When TlYSe2 (R-3m) is calculated with r²SCAN+rVV10, the elongation of the Wulff shape is 1, the Wulff shape flatness is 1.671, the Wulff area fraction of the main facet family is 51 %, the surface energy weighted by Wulff facet area fractions is 0.46 J m⁻², the formation energy ΔEf for a 5 nm crystallite is -1.491 eV per atom and the sphericity of the Wulff shape is 0.85.
When BaGe2 (Pnma) is calculated with r²SCAN+rVV10, the shear modulus is 21 GPa and the modulus of elasticity in tension is 53 GPa.
We ran r2SCAN on the (001) surface of LiPrP (P4/nmm) (remark: on (001), next to Pr) and found that its kinetic barrier to dissociation of surface-bound CH4 with the r2SCAN meta-GGA is 0.78 eV, its r2SCAN CH4(g) dissociative chemisorption barrier is 0.688 eV, its CH4 dissociated-state energy with the fragments next to each other (r2SCAN meta-GGA) is -1.03 eV and its energy of the CH4 dissociation transition state with the r2SCAN functional is 0.69 eV.
We ran r²SCAN+rVV10 on hexagonal C6O3N6(11-20) (No. 176) and found that its γ_surf is 0.13 J m⁻².